{"formula": "F/Si(100)-(2×1) (1 ML, one F per dimer atom)", "case": "reacted CF2 (inserted into a surface Si-Si bond), adsorbed at an areal density of 0.85/nm²", "xc": "r2SCAN on r2SCAN+rVV10 geometries", "remark": "other products may be lower", "vacuum level (VL) shift due to the adsorbate, referenced to the adsorbate-free surface [eV]": 0.15}
{"formula": "amorphous Ga-Zn oxide (Ga:Zn = 2:1)", "case": "Ga atom (bonded to 4 O; 3.14 Å from the defect) at an O vacancy holding two H (charge +2; as one H on metal and a hydroxyl; the missing O was bonded to 2 Ga and 1 Zn; nearest metals Zn at 1.7 Å, Ga at 1.8 Å, Ga at 3.1 Å, Ga at 3.3 Å and Ga at 3.3 Å)", "xc": "DFT-r2SCAN", "remark": "such values missed their lab check; a learned potential made the glass; includes a lasting rearrangement of the glass", "NQCC C_Q for Ga-71 [MHz]": 14.3, "quadrupole asymmetry parameter η": 0.60}
{"formula": "wurtzite AlN with Mg and Hf substituting for 25% and 25% of all cations, respectively, and occupying entire [0001] cation columns", "case": "Al₂₄Mg₁₂Hf₁₂N₄₈ periodic cell, no epitaxial constraint, relaxed lattice", "xc": "DFT-r2SCAN", "static dielectric constant perpendicular to c at fixed strain": 9.03, "ε33^S (static)": 16.38}
{"formula": "Mg-doped polar orthorhombic Hf₀.₅Zr₀.₅O₂ (Pca2₁) with Mg on 6.25% of cation sites and charge-compensating vacancies on 3.12% of O sites", "case": "(111) epitaxial film, biaxial strain of 0%, alloy modelled by one Hf₁₅Zr₁₅Mg₂O₆₂ SQS, spatially uniform switching by oxygen transit through the metal planes, via Pbcm", "xc": "DFT-r2SCAN", "remark": "the same calculation in r2SCAN+rVV10 missed its lab check; real films switch at far lower fields", "intrinsic coercive field for forward switching, from the steepest slope of the energy path [MV/cm]": 20.7, "intrinsic coercive field for backward switching, from the steepest slope of the energy path [MV/cm]": 16.0}
{"formula": "O₂* splitting into 2 O* on Rh(111) precovered with 2.5 Me-amd per nm²", "case": "1.57 nm² cell, Me-amd: N,N'-dimethylacetamidinate", "xc": "r2SCAN+rVV10//rev-vdW-DF2", "remark": "the same calculation in rev-vdW-DF2 missed its lab check on clean surfaces' barriers; any barrier to entering the layer is left out; the slab's lower magnetic state isn't used", "energy of the activated complex relative to the reactant in the gas phase [eV]": -1.90}
{"formula": "amorphous In-Ga-Zn oxide (In:Ga:Zn = 3:1:1)", "case": "Zn atom (bonded to 4 O; 3.94 Å from the defect) at an O vacancy (charge +2; the missing O was bonded to 3 In and 1 Zn; nearest metals In at 2.2 Å, In at 2.4 Å, Zn at 2.7 Å, In at 2.7 Å and Zn at 2.9 Å)", "xc": "HSE06 on r2SCAN geometries", "remark": "such values missed their lab check; a learned potential made the glass", "⁶⁷Zn quadrupole coupling C_Q (eQV_zz/h) [MHz]": 14.9}
{"formula": "Al-on-Si substitution near the Si₃N₄/polar Al₀.₂₅Ga₀.₇₅N interfaces", "case": "a-Si₃N₄, 2.6 Å from interface 1 on metal-polar Al₀.₂₅Ga₀.₇₅N(0001), site with 4 N neighbours", "xc": "DFT-r2SCAN", "remark": "one site in one model; shallow levels aren't counted; the defect moves or rebonds away from this site; a charge that is stable in HSE06 wasn't tried in r2SCAN", "stable charge state at the VBM of Al₀.₂₅Ga₀.₇₅N [e]": 0.00, "stable charge state for the Fermi level at the Al₀.₂₅Ga₀.₇₅N conduction band minimum [e]": -1}
{"formula": "transition state of the gas-phase abstraction Sc(Me-amd)3 + CH3 → Sc(CH3NC(CH2)NCH3)(Me-amd)2 + CH4", "case": "doublet path; Me-amd: N,N'-dimethylacetamidinate", "xc": "ωB97X-D3(BJ)", "modulus of the imaginary frequency ω‡ [cm^-1]": 1761, "sum of Hirshfeld atomic charges Σq over the fragment from reactant 1 [e]": -0.02, "summed atomic spin populations Σρ_spin of the reactant 1 fragment": 0.47}
{"formula": "regular Si-Si bond with an added N atom near the SiO₂/Si(001) interface", "case": "d_int = 0.2 Å (in a-SiO₂, from interface #2)", "xc": "TASK", "remark": "one site in one model; shallow levels aren't counted; the defect moves or rebonds away from this site; its rebonding leaves an atom further out short of a bond", "equilibrium trap charge state with EF at Ev of Si [e]": 1, "equilibrium defect charge for the Fermi level at EC of Si [e]": -1}
{"formula": "aqueous conversion of [Ru(C3H3O4)(H2O)4]⁺ (octahedral, singlet, ligand bound by 2 carboxyl O, protonated at carboxyl O) to [Ru(C3H3O4)(H2O)5]⁺ (octahedral, singlet, ligand bound by 1 carboxyl O, protonated at carboxyl O)", "case": "balanced by liquid water; ligand, in any protonation state: malonate", "xc": "ωB97M-V/SMD//B3LYP-D4 with 12 explicit outer waters and a learned potential's vibrations", "remark": "not checked against measurements; unsure by about 10 kJ/mol", "ΔG° at 25 °C [kJ mol⁻¹]": 13.0}
{"formula": "alpha-Al2O3", "sg": "R-3c", "case": "Co on Al's site, charge +1, spin 1/2, about C3 symmetry, nucleus: O with 4 Al at 1.83 to 1.98 Å, 3.79 Å from the atom with the most spin, mean of 3 alike", "xc": "PBEsol on HSE06 geometries", "a_iso(¹⁷O) [MHz]": -0.58, "anisotropic ¹⁷O hyperfine coupling constant b (A∥ = a + 2b) [MHz]": -0.52, "¹⁷O NQCC [MHz]": 2.17, "local spin population from Voronoi analysis [electrons]": 0.002}
{"formula": "O-deficient site (V_O) with added N close to the a-SiO₂/a-InGaZnO₄ interface", "case": "d_int = 1.3 Å (in a-InGaZnO₄, from interface #1)", "xc": "DFT-r2SCAN", "remark": "one site in one model; a lower structure may be missing; the passivant doesn't stay bonded at the defect; includes a wider rearrangement of the stack; an unsure charge correction; not checked against measurements", "ΔE_pass relative to N₂ molecules, EF at mid-gap of a-InGaZnO₄ (negative = exothermic) [eV]": 2.09, "DFT reaction energy of NH₃ passivation with 3/2 H₂ by-product, EF at mid-gap in amorphous InGaZnO₄ (negative values exothermic) [eV]": 3.08}
{"formula": "P substituting for Ru at the Σ7 (321)[-111] symmetric tilt grain boundary in CsCl-type RuAl", "case": "one solute atom per 1.00 nm²", "xc": "DFT-r2SCAN", "remark": "not checked against measurements", "impurity segregation energy at the most favourable site with respect to a substitutional lattice site in bulk RuAl (negative = exothermic) [eV]": -1.36}
{"formula": "Ga on Ru's site in amorphous Ru70Ta30", "case": "mean over sites", "xc": "RPBE on r2SCAN geometries", "remark": "not checked against measurements; a learned potential made the glass; sites were chosen for an easy hop of the host's atom", "Eb(solute–V_Ru), neighbouring pair, positive for attraction [eV]": 0.26, "vacancy-mediated migration barrier into an adjacent Ru vacancy [eV]": 0.14}
{"formula": "monoclinic zirconium(IV) oxide", "case": "Be_Zr defect, q = 0", "xc": "DFT-r2SCAN", "remark": "such values missed their lab check; metastable, as the same atoms form a lower defect", "initial-state O 1s core-level binding energy shift relative to the pristine crystal for an atom 2.8 Å from the defect center [eV]": -0.39, "oxygen 1s initial-state core-level shift (CLS) in binding energy with respect to the pristine crystal, for the one atom with the lower value among 2 inequivalent types 3.4 Å from the center of the defect [eV]": -0.04, "initial-state O 1s core-level binding energy shift relative to the pristine crystal for an atom 3.4 Å from the defect center (higher value of 2 inequivalent site types at that distance) [eV]": 0.05, "initial-state O 1s core-level binding energy shift relative to the pristine crystal for an atom 3.5 Å from the defect center [eV]": -0.04, "initial-state O 1s core-level binding energy shift relative to the pristine crystal for an atom 4.3 Å from the defect center [eV]": 0.21, "initial-state O 1s core-level binding energy shift relative to the pristine crystal for an atom 5.9 Å from the defect center [eV]": 0.22}
{"formula": "As on Ga's site in free-standing monolayer GaS", "xc": "DFT-HSE06", "remark": "not checked against measurements", "ΔHf for q = 0 with solid As and solid Ga as reservoirs [eV]": 2.76}